Simulation summary

With GGA-PBEsol, we obtain for MnCdCl2 [C2/m] a mean distance from the Cd site to its 12 nearest neighbours of 3.633 Å.

With r²SCAN, we obtain for Pt$_5$Cd [C2/m, #12] a mean distance from the Cd site to its 12 nearest neighbours of 2.828 Å.